DFT results

1. Li [Im-3m]: PBEsol density of states within about 0.4 eV of the Fermi energy 0.485 states/eV per atom, isotropic shear modulus μ (Hill approximation) 4.31 GPa, E_VRH 11.70 GPa, C11 14.69 GPa, C12 13.20 GPa, C44 11.04 GPa [experiment: shear modulus = 4.24 GPa, Young's modulus = 11.7 GPa (bcc), C11 = 13.5 GPa (bcc, 298 K), C12 = 11.44 GPa (bcc, single crystal, 298 K), C44 = 8.8 GPa (300 K)]
2. PtAg3 [Pm-3m]: revTPSS density of states within about 0.4 eV of the Fermi energy 0.300 states/eV per atom
3. Cu [Fm-3m]: rSCAN density of states within about 0.4 eV of the Fermi energy 0.301 states/eV per atom
4. ordered K0.5Li0.5 [Pm-3m]: SCAN density of states within about 0.4 eV of the Fermi energy 0.595 states/eV per atom, enthalpy of mixing ΔH_mix with respect to pure Im-3m potassium and Im-3m lithium 156.9 meV/atom